{"formula": "reconstructed (001) facet of bare monoclinic ZrO2", "case": "recoil ejection of O from the surface, single recoil event of 10.22 eV, outermost O knocked outward at 0° to the surface normal, 2 O-Zr bonds to the substrate, 1.07 nm² supercell at 0 K", "xc": "r²SCAN molecular dynamics", "greatest force pulling the O back [eV/Å]": 6.17, "rise of the O at the greatest force [Å]": 0.89, "angle of its flight from the normal (as the O comes clear) [degrees]": 22, "kinetic energy of its lateral motion (as the O comes clear) [eV]": 0.09, "kinetic energy of the slab (as the O comes clear) [eV]": 0.26, "largest displacement in the slab (as the O comes clear) [Å]": 0.25}
{"formula": "rearranged form of bare β-Ga2O3(010)", "case": "recoil ejection of O from the surface, kick along the outward normal to the O atom, which has 3 O-Ga bonds to the surface and lies 1.53 Å below the highest atom, 1.37 nm² cell at 0 K, one trajectory after a recoil of 8.658 eV", "xc": "r²SCAN molecular dynamics", "greatest force pulling the O back [eV/Å]": 7.65, "rise of the O at the greatest force [Å]": 0.62, "angle of its flight from the normal (as the O comes clear) [degrees]": 7, "kinetic energy of its lateral motion (as the O comes clear) [eV]": 0.00, "kinetic energy of the slab (as the O comes clear) [eV]": 1.07, "largest displacement in the slab (as the O comes clear) [Å]": 0.42}